DFT results

Formula  Case  Theory  Remark  Change in specific resistance relative to the clean grain boundary [fΩ m²]  Area-normalized resistance [fΩ m²]  Mean electron reflection probability [%]  G/A (Landauer) [×10¹⁵ S/m²]
Si at the Σ19 (116)[1-10] symmetric tilt grain boundary in bcc Mo  substituting for Mo, 3.27 solute atoms per nm²  LAK + Landauer transport  the same calculation in r2SCAN missed its lab check on pure metals' clean boundaries; may not be converged; the boundary changed form in its last relaxation  0.141  1.04  55.4  0.5338
S at the Σ7 (21-30)[0001] symmetric tilt grain boundary in hcp Ru  substituting for Ru, 3.28 solute atoms per nm²  LAK + Landauer transport  the same calculation in r2SCAN missed its lab check on pure metals' clean boundaries; the solute changed the boundary's structure; may not be converged  0.228  0.807  54.2  0.6716
Sc at the (221)[1-10] Σ9 STGB of fcc Cu  taking the place of copper atoms, 1.3 solute atoms per square nanometre  PBEsol + Landauer transport  the same calculation in r2SCAN missed its lab check on pure metals' clean boundaries; may not be converged  0.067  0.314  26.4  0.8396